| Formula | Space group | Case | Method | Result |
|---|---|---|---|---|
| Ga₂S₂Te | I4₁md | Ga-site Mn, site fraction 1/12 | DFT-PBEsol | total spin magnetic moment of the cell 4 μ_B; highest spin moment of any atom 3.567 μ_B |
| ScCu₂O₄ | C2/c | Sc-site Lu, site fraction 1/4 | DFT (r2SCAN) | total spin magnetic moment of the cell 3.998 μ_B |